First-principles data

Task: estimate the rev-vdW-DF2//r²SCAN+rVV10 result for the etch step (*O)3SiH + HF(g) + H2O(g) → (*O)3SiF + H2(g) + H2O(g) (HF replacing H, with H2O as the proton's relay) on α-cristobalite SiO<sub>2</sub>(101) surface with 4.9 single silanols/nm² (simulation box with 1.63 nm² in-plane area) (remark: not checked against measurements).
Answer: energy of co-adsorption of both molecules prior to reaction (exothermic negative) -1.29 eV, reaction energy ΔE<sub>r</sub> (free reactants → free products) -1.36 eV, reaction energy from separated reactants to adsorbed products -2.08 eV and energy to remove the two co-adsorbed product molecules to the gas phase 0.73 eV